Calculated properties

formula & symmetry & case & theory & remark & result \\
\hline
cubic indium phosphide & F$\bar{4}$3m, no. 216 & interstitial Pt atom ($\mathrm{Pt_{i}}$) & r2SCAN+rVV10 & - & platinum Bader net charge at a total defect charge of +2 -0.45 e; platinum Bader net charge at a total defect charge of +1 -0.49 e; platinum Bader net charge at a total defect charge of 0 -0.56 e \\
TiCl$_{4}$/hydroxylated anatase TiO$_{2}$(001), terminal OH density 4.7 nm⁻² & - & molecular adsorption, coverage 0.78 nm⁻² & r2SCAN+rVV10 & not checked against measurements; the real surface's reconstruction is left out; a bond of the surface opens & adsorption energy E$_{ads}$ (negative = exothermic) -1.51 eV \\
F on O's site in amorphous In-Zn oxide (In:Zn = 1:3) & - & at an O site originally bonded to Zn at 1.92 Å, Zn at 2.15 Å, In at 2.17 Å, In at 2.43 Å & HISS & a learned potential made the glass; not checked against measurements; one site in one model & ΔE$_{rxn}$ of O vacancy filling (½F$_{2}$ reference, charge 0 → +1, E$_{F}$ = E$_{C}$, negative when favored) -4.65 eV; ΔE$_{rxn}$ of O vacancy filling (½F$_{2}$ reference, charge +2 → +1, E$_{F}$ = E$_{C}$, negative when favored) -5.09 eV \\
gas-phase reaction AlH3(NEtMe2) → AlH2(NEtMe2) + H & - & - & r2SCAN-D4//PBE0-D3(BJ) & not checked against measurements & bond dissociation enthalpy (BDE) at 298 K 351.0 kJ/mol \\
Cu adatom on fcc Cu(311) & - & unreconstructed surface & DFT-PBEsol & the same calculation in r2SCAN missed its lab check & migration barrier parallel to [0$\bar{1}$1] 0.35 eV; E$_{act}$ for diffusion along [0$\bar{1}$1] (formation energy + hopping barrier) 0.60 eV; E$_{m⊥}$, migration barrier perpendicular to the [0$\bar{1}$1] direction 1.00 eV; defect formation energy plus migration barrier across [0$\bar{1}$1] 1.25 eV \\
amorphous oxide with a metal composition of In:Ga:Zn = 1:1:4 & - & O atom (neighbours Zn at 1.95 Å (which has 4 O), Zn at 1.97 Å (3 O), Zn at 2.00 Å (4 O), In at 2.30 Å (5 O); 1.88 Å from the defect) at an O vacancy (charge +2; the missing O was bonded to 1 In and 3 Zn; nearest metals In at 2.0 Å, Zn at 2.4 Å, Zn at 2.4 Å, Zn at 2.5 Å and Zn at 3.1 Å) & LAK ΔSCF on r2SCAN geometries & not checked against measurements; a learned potential made the glass; without the cell's charged background, about 0.2 eV higher per unit of positive charge & O 1s core-level binding energy shift relative to the O average in the defect-free film 0.59 eV \\
intermediate in the aqueous cleavage of the Si-O bond of Si(CH3)2(OH)-OH (a cluster model of a low-k organosilicate) by HF2⁻ & - & 3 further explicit waters, etchant at 1 mol/L, associative path; at this point: adduct & ωB97M-V/SMD//B3LYP-D4 & - & Si(central)–O(leaving) Wiberg index 0.30; IAO charge on the central Si atom 1.73 e; IAO-derived partial atomic charge on the O being displaced -0.75 e; Wiberg bond index (WBI) for the new Si-F bond 0.50 \\
β-Si3N4(0001) with 6.0 NH2 and 6.0 NH per nm² & - & band of the twist of CH2 bonded to C and Si (mixed with the rock of CH3 bonded to C; the higher in wavenumber of 2 such; one mode per cell) at the reacting site after the step N-H* + Si(nPr)Cl3 → N-Si(nPr)Cl2* + HCl, 1.5 nm² cell & r2SCAN+rVV10 & such values missed their lab check in r2SCAN+rVV10; the product may have lower forms & harmonic wavenumber 1227 cm^-1; harmonic vibrational frequency upon H-to-D isotopic substitution 1000 cm^-1 \\